Calculated properties

fluorite-type platinum dialuminide (Fm-3m), Ti substitutional on Pt, 1 in 8; HISS; density of states within about 0.4 eV of the Fermi level: 0.357 states/eV per atom
Ga5 Sc1 Zn1 (P4/mmm), neutral Zn vacancy, 28-atom cell; HSE06 hybrid DFT; density of states within about 0.4 eV of the Fermi level: 0.298 states/eV per atom